Calculated properties

Ti2GaAl4Ge (Cmmm); GGA-PBEsol; volume: 15.4 Å3/atom